DFT results

DFT-PBEsol gives AlAu2Cu (P4/mmm) a resistivity times mean free path, ρλ (mean over directions) of 8.793 10⁻¹⁶ Ω m², a resistivity times mean free path, ρλ (in the basal plane) of 8.530 10⁻¹⁶ Ω m², a resistivity times mean free path, ρλ (along c) of 9.370 10⁻¹⁶ Ω m², a Poisson's ratio (Hill average) of 0.412, a longitudinal speed of sound in a polycrystal of 3.831 km/s and a transverse speed of sound in a polycrystal of 1.481 km/s.
DFT-PBEsol gives CoGa2 (P4/mmm) a resistivity times mean free path, ρλ (mean over directions) of 9.082 10⁻¹⁶ Ω m², a resistivity times mean free path, ρλ (in the basal plane) of 7.442 10⁻¹⁶ Ω m², a resistivity times mean free path, ρλ (along c) of 16.24 10⁻¹⁶ Ω m², a Poisson's ratio (Hill average) of 0.276, a longitudinal speed of sound in a polycrystal of 5.524 km/s and a transverse speed of sound in a polycrystal of 3.075 km/s.
DFT-PBEsol predicts that VZnZr2 (P4/mmm) has a resistivity times mean free path, ρλ (mean over directions) of 8.614 10⁻¹⁶ Ω m², a resistivity times mean free path, ρλ (in the basal plane) of 7.522 10⁻¹⁶ Ω m², a resistivity times mean free path, ρλ (along c) of 12.14 10⁻¹⁶ Ω m² and a Poisson's ratio (Hill average) of 0.374.
DFT-PBEsol predicts that AgAu2Zn (P4/mmm) has a resistivity times mean free path, ρλ (mean over directions) of 8.817 10⁻¹⁶ Ω m², a resistivity times mean free path, ρλ (in the basal plane) of 8.155 10⁻¹⁶ Ω m², a resistivity times mean free path, ρλ (along c) of 10.53 10⁻¹⁶ Ω m², a Poisson's ratio (Hill average) of 0.418, a longitudinal speed of sound in a polycrystal of 3.469 km/s and a transverse speed of sound in a polycrystal of 1.301 km/s.
DFT-PBEsol gives SbTeY2 (R3m) a resistivity times mean free path, ρλ (mean over directions) of 21.95 10⁻¹⁶ Ω m², a resistivity times mean free path, ρλ (in the basal plane) of 17.46 10⁻¹⁶ Ω m², a resistivity times mean free path, ρλ (along c) of 45.13 10⁻¹⁶ Ω m², a Poisson's ratio (Hill average) of 0.269, a longitudinal speed of sound in a polycrystal of 4.253 km/s and a transverse speed of sound in a polycrystal of 2.390 km/s.
DFT-PBEsol gives Al3Zn (P-6m2) a resistivity times mean free path, ρλ (mean over directions) of 5.825 10⁻¹⁶ Ω m², a resistivity times mean free path, ρλ (in the basal plane) of 5.820 10⁻¹⁶ Ω m², a resistivity times mean free path, ρλ (along c) of 5.835 10⁻¹⁶ Ω m², a Poisson's ratio (Hill average) of 0.382, a longitudinal speed of sound in a polycrystal of 5.272 km/s and a transverse speed of sound in a polycrystal of 2.302 km/s.
DFT-PBEsol predicts that ZrGa2Al (I-4m2) has a resistivity times mean free path, ρλ (mean over directions) of 15.61 10⁻¹⁶ Ω m², a resistivity times mean free path, ρλ (in the basal plane) of 14.94 10⁻¹⁶ Ω m², a resistivity times mean free path, ρλ (along c) of 17.17 10⁻¹⁶ Ω m², a Poisson's ratio (Hill average) of 0.201, a longitudinal speed of sound in a polycrystal of 5.934 km/s and a transverse speed of sound in a polycrystal of 3.629 km/s.
DFT-PBEsol predicts that CuHf2Sn (P4/mmm) has a resistivity times mean free path, ρλ (mean over directions) of 10.70 10⁻¹⁶ Ω m², a resistivity times mean free path, ρλ (in the basal plane) of 9.752 10⁻¹⁶ Ω m², a resistivity times mean free path, ρλ (along c) of 13.28 10⁻¹⁶ Ω m², a Poisson's ratio (Hill average) of 0.330, a longitudinal speed of sound in a polycrystal of 3.952 km/s and a transverse speed of sound in a polycrystal of 1.991 km/s.
DFT (r2SCAN) gives InNiTi (P6_3/mmc) (on the lattice of TiPtIn) a resistivity times mean free path, ρλ (mean over directions) of 13.33 10⁻¹⁶ Ω m², a resistivity times mean free path, ρλ (in the basal plane) of 23.44 10⁻¹⁶ Ω m² and a resistivity times mean free path, ρλ (along c) of 7.160 10⁻¹⁶ Ω m².
DFT-PBEsol predicts that AgPdY2 (P4/mmm) has a resistivity times mean free path, ρλ (mean over directions) of 9.354 10⁻¹⁶ Ω m², a resistivity times mean free path, ρλ (in the basal plane) of 9.066 10⁻¹⁶ Ω m², a resistivity times mean free path, ρλ (along c) of 9.987 10⁻¹⁶ Ω m², a Poisson's ratio (Hill average) of 0.349, a longitudinal speed of sound in a polycrystal of 4.091 km/s and a transverse speed of sound in a polycrystal of 1.968 km/s.
DFT-PBEsol predicts that Rh2AgCu3 (P4/mmm) (on the lattice of Rh2AgZn3) has a resistivity times mean free path, ρλ (mean over directions) of 10.44 10⁻¹⁶ Ω m², a resistivity times mean free path, ρλ (in the basal plane) of 9.202 10⁻¹⁶ Ω m² and a resistivity times mean free path, ρλ (along c) of 14.28 10⁻¹⁶ Ω m².
DFT-PBEsol gives AgCuY2 (P4/mmm) a resistivity times mean free path, ρλ (mean over directions) of 12.13 10⁻¹⁶ Ω m², a resistivity times mean free path, ρλ (in the basal plane) of 12.28 10⁻¹⁶ Ω m², a resistivity times mean free path, ρλ (along c) of 11.85 10⁻¹⁶ Ω m², a Poisson's ratio (Hill average) of 0.322, a longitudinal speed of sound in a polycrystal of 4.211 km/s and a transverse speed of sound in a polycrystal of 2.160 km/s.
DFT-PBEsol predicts that Au3Nb (P4/mmm) has a resistivity times mean free path, ρλ (mean over directions) of 8.764 10⁻¹⁶ Ω m², a resistivity times mean free path, ρλ (in the basal plane) of 7.244 10⁻¹⁶ Ω m², a resistivity times mean free path, ρλ (along c) of 15.10 10⁻¹⁶ Ω m², a Poisson's ratio (Hill average) of 0.380, a longitudinal speed of sound in a polycrystal of 3.859 km/s and a transverse speed of sound in a polycrystal of 1.700 km/s.
DFT-PBEsol gives AgNiZn2 (P4/mmm) (on the lattice of RhNiZn2) a resistivity times mean free path, ρλ (mean over directions) of 7.468 10⁻¹⁶ Ω m², a resistivity times mean free path, ρλ (in the basal plane) of 7.285 10⁻¹⁶ Ω m² and a resistivity times mean free path, ρλ (along c) of 7.863 10⁻¹⁶ Ω m².
DFT-PBEsol gives AlSc2Zr (P4/mmm) a resistivity times mean free path, ρλ (mean over directions) of 12.81 10⁻¹⁶ Ω m², a resistivity times mean free path, ρλ (in the basal plane) of 11.36 10⁻¹⁶ Ω m², a resistivity times mean free path, ρλ (along c) of 17.20 10⁻¹⁶ Ω m², a Poisson's ratio (Hill average) of 0.255, a longitudinal speed of sound in a polycrystal of 5.796 km/s and a transverse speed of sound in a polycrystal of 3.326 km/s.
DFT-PBEsol predicts that Au2SnTi (P4/mmm) has a resistivity times mean free path, ρλ (mean over directions) of 11.97 10⁻¹⁶ Ω m², a resistivity times mean free path, ρλ (in the basal plane) of 13.95 10⁻¹⁶ Ω m², a resistivity times mean free path, ρλ (along c) of 9.322 10⁻¹⁶ Ω m², a Poisson's ratio (Hill average) of 0.360, a longitudinal speed of sound in a polycrystal of 3.886 km/s and a transverse speed of sound in a polycrystal of 1.815 km/s.
DFT-PBEsol predicts that AuNiTe2 (R-3m) has a resistivity times mean free path, ρλ (mean over directions) of 8.731 10⁻¹⁶ Ω m², a resistivity times mean free path, ρλ (in the basal plane) of 8.014 10⁻¹⁶ Ω m², a resistivity times mean free path, ρλ (along c) of 10.63 10⁻¹⁶ Ω m², a Poisson's ratio (Hill average) of 0.405, a longitudinal speed of sound in a polycrystal of 3.481 km/s and a transverse speed of sound in a polycrystal of 1.390 km/s.
DFT-PBEsol gives ScZn2 (P6/mmm) a resistivity times mean free path, ρλ (mean over directions) of 8.977 10⁻¹⁶ Ω m², a resistivity times mean free path, ρλ (in the basal plane) of 11.45 10⁻¹⁶ Ω m², a resistivity times mean free path, ρλ (along c) of 6.268 10⁻¹⁶ Ω m², a Poisson's ratio (Hill average) of 0.230, a longitudinal speed of sound in a polycrystal of 5.303 km/s and a transverse speed of sound in a polycrystal of 3.141 km/s.
DFT-PBEsol predicts that NbPtRu2 (P4/mmm) has a resistivity times mean free path, ρλ (mean over directions) of 7.865 10⁻¹⁶ Ω m², a resistivity times mean free path, ρλ (in the basal plane) of 7.332 10⁻¹⁶ Ω m², a resistivity times mean free path, ρλ (along c) of 9.203 10⁻¹⁶ Ω m², a Poisson's ratio (Hill average) of 0.258, a longitudinal speed of sound in a polycrystal of 6.155 km/s and a transverse speed of sound in a polycrystal of 3.518 km/s.
DFT-PBEsol gives PdZnAgCu (P4mm) a resistivity times mean free path, ρλ (mean over directions) of 9.109 10⁻¹⁶ Ω m², a resistivity times mean free path, ρλ (in the basal plane) of 8.870 10⁻¹⁶ Ω m², a resistivity times mean free path, ρλ (along c) of 9.626 10⁻¹⁶ Ω m² and a Poisson's ratio (Hill average) of 0.394.
DFT-PBEsol predicts that IrNiW2 (P4/mmm) has a resistivity times mean free path, ρλ (mean over directions) of 9.562 10⁻¹⁶ Ω m², a resistivity times mean free path, ρλ (in the basal plane) of 8.514 10⁻¹⁶ Ω m², a resistivity times mean free path, ρλ (along c) of 12.69 10⁻¹⁶ Ω m², a Poisson's ratio (Hill average) of 0.295, a longitudinal speed of sound in a polycrystal of 5.338 km/s and a transverse speed of sound in a polycrystal of 2.879 km/s.
optB88-vdW predicts that CaNPt (P4/mmm) has a resistivity times mean free path, ρλ (mean over directions) of 12.25 10⁻¹⁶ Ω m², a resistivity times mean free path, ρλ (in the basal plane) of 155.1 10⁻¹⁶ Ω m², a resistivity times mean free path, ρλ (along c) of 4.311 10⁻¹⁶ Ω m², a Poisson's ratio (Hill average) of 0.283, a longitudinal speed of sound in a polycrystal of 4.793 km/s and a transverse speed of sound in a polycrystal of 2.636 km/s.
DFT-PBEsol predicts that GaLaPt2 (R-3m) has a resistivity times mean free path, ρλ (mean over directions) of 12.42 10⁻¹⁶ Ω m², a resistivity times mean free path, ρλ (in the basal plane) of 11.01 10⁻¹⁶ Ω m², a resistivity times mean free path, ρλ (along c) of 16.73 10⁻¹⁶ Ω m², a Poisson's ratio (Hill average) of 0.354, a longitudinal speed of sound in a polycrystal of 3.631 km/s and a transverse speed of sound in a polycrystal of 1.728 km/s.
DFT-PBEsol gives Ti2InN (R-3m) (remark: doubtful: two programs disagree under PBEsol) a resistivity times mean free path, ρλ (mean over directions) of 14.69 10⁻¹⁶ Ω m² and a resistivity times mean free path, ρλ (in the basal plane) of 14.52 10⁻¹⁶ Ω m².